Task: estimate the HSE06 with spin–orbit coupling result for valence-band holes in β-silicon nitride.
Answer: Seebeck coefficient at 300 K (doping 1e+18 per cm³) 558 μV/K, Seebeck coefficient at 300 K (doping 1e+19 per cm³) 360 μV/K, Seebeck coefficient at 300 K (doping 1e+20 per cm³) 175 μV/K and Seebeck coefficient at 300 K (doping 1e+21 per cm³) 50 μV/K

Q: What does HSE06 with spin–orbit coupling give for valence-band holes in Cd(H2PO3)2·H2O [P-1]?
A: The Seebeck coefficient at 300 K (doping 1e+18 per cm³) is 706 μV/K, the Seebeck coefficient at 300 K (doping 1e+19 per cm³) is 508 μV/K, the Seebeck coefficient at 300 K (doping 1e+20 per cm³) is 311 μV/K and the Seebeck coefficient at 300 K (doping 1e+21 per cm³) is 126 μV/K.

Q: What does r2SCAN with spin–orbit coupling give for n-type conduction in I-copper tungsten selenide (remark: The undoped crystal's own electrons and holes change the coefficient by 10 μV/K or more up to 10¹⁸ per cm³ at 900 K, and the second set's often at heavier doping and lower temperature too. Those values hang on the gap, and on giving electrons and holes the same relaxation time. r2SCAN usually makes a gap too narrow. HSE06 gives these bands a gap of 1.89 eV)?
A: The Seebeck coefficient at 300 K (doping 1e+18 per cm³) is -654 μV/K, the Seebeck coefficient at 300 K (doping 1e+19 per cm³) is -457 μV/K, the Seebeck coefficient at 300 K (doping 1e+20 per cm³) is -270 μV/K and the Seebeck coefficient at 300 K (doping 1e+21 per cm³) is -127 μV/K.

Q: What does HSE06 with spin–orbit coupling give for electrons in MoO3 [R3c]?
A: The Seebeck coefficient at 300 K (doping 1e+18 per cm³) is -657 μV/K, the Seebeck coefficient at 300 K (doping 1e+19 per cm³) is -459 μV/K, the Seebeck coefficient at 300 K (doping 1e+20 per cm³) is -263 μV/K and the Seebeck coefficient at 300 K (doping 1e+21 per cm³) is -100 μV/K.

Q: What does HSE06 with spin–orbit coupling give for n-type conduction in Au2O(SeO3)2 [Pba2]?
A: The Seebeck coefficient at 300 K (doping 1e+18 per cm³) is -503 μV/K, the Seebeck coefficient at 300 K (doping 1e+19 per cm³) is -307 μV/K, the Seebeck coefficient at 300 K (doping 1e+20 per cm³) is -132 μV/K and the Seebeck coefficient at 300 K (doping 1e+21 per cm³) is -41 μV/K.

Task: estimate the r2SCAN with spin–orbit coupling result for valence-band holes in yttrium silver selenide (YAg3Se3) [R-3] (remark: The undoped crystal's own electrons and holes change the coefficient by 10 μV/K or more up to 10¹⁸ per cm³ at 900 K, and the second set's often at heavier doping and lower temperature too. Those values hang on the gap, and on giving electrons and holes the same relaxation time. r2SCAN usually makes a gap too narrow. HSE06 gives these bands a gap of 1.49 eV).
Answer: Seebeck coefficient at 300 K (doping 1e+18 per cm³) 499 μV/K, Seebeck coefficient at 300 K (doping 1e+19 per cm³) 316 μV/K, Seebeck coefficient at 300 K (doping 1e+20 per cm³) 178 μV/K and Seebeck coefficient at 300 K (doping 1e+21 per cm³) 54 μV/K

Task: estimate the HSE06 with spin–orbit coupling result for electrons in Ba2SrSc2O6 [I4/mmm].
Answer: Seebeck coefficient at 300 K (doping 1e+18 per cm³) -560 μV/K, Seebeck coefficient at 300 K (doping 1e+19 per cm³) -362 μV/K, Seebeck coefficient at 300 K (doping 1e+20 per cm³) -165 μV/K and Seebeck coefficient at 300 K (doping 1e+21 per cm³) -26 μV/K

Q: What does HSE06 with spin–orbit coupling give for n-type conduction in potassium lead oxide (K2Pb2O3) [I2_13]?
A: The Seebeck coefficient at 300 K (doping 1e+18 per cm³) is -418 μV/K, the Seebeck coefficient at 300 K (doping 1e+19 per cm³) is -223 μV/K, the Seebeck coefficient at 300 K (doping 1e+20 per cm³) is -78 μV/K and the Seebeck coefficient at 300 K (doping 1e+21 per cm³) is -25 μV/K.

Q: What does r2SCAN with spin–orbit coupling give for valence-band holes in strontium niobium oxide (SrNb8O14) [Pbam] (remark: The undoped crystal's own electrons and holes change the coefficient by 10 μV/K or more up to 10¹⁸ per cm³ at 300 K, up to 10²⁰ at 600 K and up to 10²¹ at 900 K, and the second set's often at heavier doping and lower temperature too. Those values, of which some even have their sign reversed, hang on the gap, and on giving electrons and holes the same relaxation time. r2SCAN usually makes a gap too narrow. HSE06 gives these bands a gap of 0.92 eV)?
A: The Seebeck coefficient at 300 K (doping 1e+18 per cm³) is 676 μV/K, the Seebeck coefficient at 300 K (doping 1e+19 per cm³) is 536 μV/K, the Seebeck coefficient at 300 K (doping 1e+20 per cm³) is 338 μV/K and the Seebeck coefficient at 300 K (doping 1e+21 per cm³) is 142 μV/K.

Q: What does r2SCAN with spin–orbit coupling give for electrons in PbBi4Te7 [P-3m1] (remark: The undoped crystal's own electrons and holes change the coefficient by 10 μV/K or more up to 10¹⁹ per cm³ at 300 K, up to 10¹⁹ at 600 K and up to 10²⁰ at 900 K, and the second set's often at heavier doping and lower temperature too. Those values, of which some even have their sign reversed, hang on the gap, and on giving electrons and holes the same relaxation time. r2SCAN usually makes a gap too narrow. HSE06 gives these bands a gap of 0.07 eV)?
A: The Seebeck coefficient at 300 K (doping 1e+18 per cm³) is -40 μV/K, the Seebeck coefficient at 300 K (doping 1e+19 per cm³) is -163 μV/K and the Seebeck coefficient at 300 K (doping 1e+20 per cm³) is -48 μV/K.

Task: estimate the r2SCAN with spin–orbit coupling result for valence-band holes in barium calcium arsenide (BaCa2As2) [P-3m1].
Answer: Seebeck coefficient at 300 K (doping 1e+18 per cm³) 669 μV/K, Seebeck coefficient at 300 K (doping 1e+19 per cm³) 473 μV/K, Seebeck coefficient at 300 K (doping 1e+20 per cm³) 291 μV/K and Seebeck coefficient at 300 K (doping 1e+21 per cm³) 155 μV/K

Task: estimate the r2SCAN with spin–orbit coupling result for valence-band holes in lanthanum zirconate (La2Zr2O7) [Cmc2_1] (remark: The holes are so heavy that they may hop rather than move in bands, which the calculation assumes).
Answer: Seebeck coefficient at 300 K (doping 1e+18 per cm³) 741 μV/K, Seebeck coefficient at 300 K (doping 1e+19 per cm³) 543 μV/K, Seebeck coefficient at 300 K (doping 1e+20 per cm³) 346 μV/K and Seebeck coefficient at 300 K (doping 1e+21 per cm³) 159 μV/K